Simulation summary

crystal  method  energy of reaction [eV]
CF2-loss channel of F(H3SiO)2Si–CF3  MP2 (Psi4, basis: jun-cc-pV(Q+d)Z)  0.594
COF2 exchanging with H3Si-OH  MP2 (PySCF, basis: jun-cc-pV(Q+d)Z)  -0.828
HF + (HO)3Si-OSiH3 reaction  MP2 (PySCF, basis: jun-cc-pV(Q+d)Z)  -0.148
reaction of the F2Si moiety of F-capped cyclo-Si3O3 with HF  CCSD(T) (PySCF, basis: def2-TZVPD, threshold: 0.0001)  -0.525
COF2-loss channel of F3Si–OCF3  CCSD(T) (PySCF, jul-cc-pV(D+d)Z)  -0.200